Computed values

A neutral Ta vacancy defect in Ta₂TiO₆ (space group P4₂/mnm, #136) (36-atom cell, from the pure elements) was studied in MACE-MPA-0 (machine-learned potential), where its defect formation enthalpy ΔHf equals 0.41 eV.
Within PET-OMat-S (machine-learned potential), Fe₈Sn (space group I4/mmm, #139) is found to have an E_f of 0.12 eV per atom.
Within DFT-PBEsol, the TlO₄Br(001) surface (space group Pnma, #62) (7.6 Å film) is found to have a VBM depth below vacuum of 7.63 eV.
S substituting for Sb (site 6 of 6) in InAl5Sb6 (space group Cm) (1 in 18) was studied in MGGAC, where its theoretical widest gap in the density of states around EF equals 1.260 eV and its theoretical energy separation between the highest filled and lowest empty states equals 0.000 eV.